DFT results

SOGGA predicts that Fe3Co2Ni3 (space group P3m1, no. 156) has a density of states within about 0.4 eV of the Fermi level of 1.260 states/eV per atom, a spin polarisation near the Fermi level of -28.62 % and a largest spin moment on one atom of 2.354 μB.